Simulation summary

According to SOGGA, chalcopyrite ZnSiN₂ has a Debye temperature from elastic constants of 747.0 K. According to r²SCAN, ordered Ba₀.₅Ca₀.₅S (P6₃/mmc) has a volume of 28 Å^3/atom. At the MACE-MPA-0 (machine-learned potential) level, SrNi₂Si₂N (I4/mmm) shows a c44 of 41.06 GPa, an isotropic Poisson ratio (VRH) of 0.303, a polycrystalline longitudinal elastic wave velocity vl of 5.292 km s⁻¹, an aggregate shear-wave velocity VS of 2.814 km s⁻¹ and a Debye temperature from elastic constants of 379.7 K. At the optB88-vdW level, GeSi11 (P3m1) shows a computed min. direct gap of 0.981 eV.